r2SCAN shifted to the HSE06 gap run on Cs2AmF6 (space group P-3m1) finished: ordinary refractive index at 589 nm = 1.56, refractive index n in the crystallographic c direction at λ = 589 nm = 1.53
r2SCAN run on yttrium ruthenium iridium germanide (YRuIrGe2) (space group I-4m2) finished: bulk modulus B = 157 GPa
HSE06 run on BaSrMgTaO6 (space group F-43m) finished: largest sphere-integrated O moment magnitude = 0.18 Bohr magnetons
r2SCAN run on Ru-Ir-Ga compound Ru5IrGa6 (space group Immm) finished: mean Bader charge on ruthenium atoms = -0.55 e, mean Bader charge on iridium atoms = -1.02 e, mean Bader charge on gallium atoms = 0.63 e
r2SCAN+rVV10 run on strontium lanthanum telluride (SrLa2Te4) (space group Cmcm) finished: elastic stiffness C11 = 73.8 GPa, elastic stiffness C12 = 29.7 GPa, elastic stiffness C13 = 24.8 GPa, elastic stiffness C22 = 56.8 GPa, elastic stiffness C23 = 33.4 GPa, elastic stiffness C33 = 59.2 GPa
r2SCAN run on TiTaCu2Ge4 (space group P4mm) finished: elastic shear modulus = 88.4 GPa, E = 220 GPa, Poisson's ratio σ = 0.25, density = 8.99 g cm⁻³, bulk modulus = 143 GPa, universal anisotropy = 0.27
HSE06 run on indium chromium fluoride (In2Cr2F7) (space group Cmmm) finished: largest sphere-integrated Cr moment magnitude = 3.23 Bohr magnetons
r2SCAN+U run on Ba2YMn3O7 (space group Pmmm) finished: average volume per atom = 13.9 Å³ per atom